Simulation summary

Task: estimate the PBE0-D3(BJ) result for gaseous MoHCl3(thf)2 (thf: tetrahydrofuran).
Answer: Bader charge of the central Mo atom 1.89 e